First-principles data

CaAsF5 [P21/c] / r²SCAN / r2SCAN gap without the coupling: 5.54 eV
Ta6Al7 [R-3m] / r²SCAN / unscreened plasma energy of free electrons: 3.66 eV / least unscreened plasma energy over polarisations: 3.27 eV / lowest plasmon: 19.52 eV / sunlight absorbed by an opaque piece: 41 % / daylight through a 10 nm film: 19 % / width of hyperbolic range: 0.00 eV